{"compound": "ordered In0.5Ga0.5As(11-20)", "space_group": "R3m, #160", "system": "8.4 Å film", "method": "PET-OMAD-S (machine-learned potential)", "surface energy [J/m2]": 0.53}
{"compound": "As1 Ga1 In1 Sb1(11-20)", "space_group": "R3m, #160", "system": "8.6 Å film", "method": "DFT-PBEsol", "surface energy [J/m2]": 0.54}
{"compound": "CuInO2", "space_group": "R3m", "system": "(11-20) surface, 6.9 Å film", "method": "SevenNet-0 (machine-learned potential)", "surface energy [J/m2]": 0.41}
{"compound": "Pt1 Si1 V1(110)", "space_group": "F-43m, #216", "system": "6.1 Å film", "method": "DFT (LDA)", "remark": "doubtful: it includes the strain energy of another functional's geometry", "surface energy [J/m2]": 2.22}
{"compound": "N4 Si2 Sn1(010)", "space_group": "P21/m, #11", "system": "6.1 Å film", "method": "DFT-r2SCAN", "surface energy [J/m2]": 2.11}
{"compound": "Ag1 Co1(11-20)", "space_group": "P-6m2, #187", "system": "6.7 Å film", "method": "DFT-r2SCAN", "remark": "doubtful: it includes the strain energy of another functional's geometry", "surface energy [J/m2]": 1.19}
{"compound": "L12 Cu3Au", "space_group": "Pm-3m", "system": "(111) surface, 6.4 Å film", "method": "DFT-PBEsol", "surface energy [J/m2]": 1.42}
{"compound": "zircon-type HfSiO4(110)", "system": "9.3 Å film", "method": "DFT-r2SCAN", "remark": "doubtful: it includes the strain energy of another functional's geometry", "surface energy [J/m2]": 1.52}
{"compound": "W2Mo", "space_group": "I4/mmm", "system": "(001) surface, 14.2 Å film", "method": "DFT-r2SCAN", "remark": "doubtful: it includes the strain energy of another functional's geometry", "surface energy [J/m2]": 4.37}
{"compound": "2H-GaP(10-10)", "system": "9.9 Å film", "experimental value": "GaP (F-43m): surface energy 1.5 J/m² (single crystal, (110) face, indentation bend fracture)", "method": "DFT (LDA)", "surface energy [J/m2]": 0.85}
{"compound": "Pd1 Si2 Ti1(010)", "space_group": "Pmc21, #26", "system": "14.3 Å film", "method": "DFT-r2SCAN", "surface energy [J/m2]": 1.39}
{"compound": "orthorhombic MgGeN2(100)", "space_group": "Pna21, #33", "system": "13.9 Å film", "method": "DFT (LDA)", "remark": "doubtful: it includes the strain energy of another functional's geometry", "surface energy [J/m2]": 1.92}
{"compound": "Al5PAs4", "space_group": "Imm2", "system": "(100) surface, 4.0 Å film", "method": "PET-MAD-S 1.6 (machine-learned potential)", "surface energy [J/m2]": 0.69}
{"compound": "ordered Hg0.5Zn0.5Te(11-20)", "space_group": "R3m, #160", "system": "11.1 Å film", "method": "DFT-r2SCAN", "surface energy [J/m2]": 0.19}
{"compound": "Cd1 Mg3 Te6 Zn2(10-10)", "space_group": "P31m, #157", "system": "6.7 Å film", "method": "DFT-r2SCAN", "surface energy [J/m2]": 0.32}
{"compound": "TaVN", "space_group": "P4/nmm", "system": "(100) surface, 7.7 Å film", "method": "DFT-PBE", "surface energy [J/m2]": 2.99}
{"compound": "B2 CoAl(110)", "space_group": "Pm-3m, #221", "system": "12.0 Å film", "method": "DFT-PBE", "surface energy [J/m2]": 2.26}
{"compound": "ZrTi2N3", "space_group": "P-3m1", "system": "(10-10) surface, 8.0 Å film", "method": "DFT-r2SCAN", "surface energy [J/m2]": 2.69}
{"compound": "MoAlB MAB phase", "space_group": "Cmcm", "system": "(001) surface, 7.7 Å film", "method": "DFT-PBEsol", "surface energy [J/m2]": 3.07}
{"compound": "Cu", "space_group": "Fm-3m", "system": "(110) surface, 7.6 Å film", "experimental value": "Cu (Fm-3m): mean surface energy 1.65 J/m²", "method": "SevenNet-0 (machine-learned potential)", "surface energy [J/m2]": 1.58}
{"compound": "Ni2GeSi", "space_group": "P21/m", "system": "(001) surface, 17.3 Å film", "method": "PET-OMat-S (machine-learned potential)", "surface energy [J/m2]": 1.25}
{"compound": "W3Ni", "space_group": "Pm-3m", "system": "(111) surface, 6.7 Å film", "method": "DFT-PBEsol", "surface energy [J/m2]": 3.12}
{"compound": "ordered Sc0.5In0.5N(001)", "space_group": "I41/amd, #141", "system": "4.5 Å film", "method": "DFT-PBEsol", "surface energy [J/m2]": 1.09}
{"compound": "Co1 Sc1 Se1 Te1(11-20)", "space_group": "P3m1, #156", "system": "3.7 Å film", "method": "PET-OMat-S (machine-learned potential)", "surface energy [J/m2]": 0.28}